According to vdW-DF3-opt1, Si$_3$Ge$_2$C (space group #36) has a ΔE$_{mix}$ vs. P63mc SiC and P63mc SiGe of 145.0 meV per atom.